First-principles data

| Crystal | Space group | Method | Result |
|---|---|---|---|
| CsGaSBr₂ | P1̄, No. 2 | HSE06 hybrid DFT | computed band gap 4.4 eV |
| Nd₂B₅C₃ | Amm2, No. 38 | r2SCAN meta-GGA | phonon-limited resistivity at 300 K 19 μΩ cm |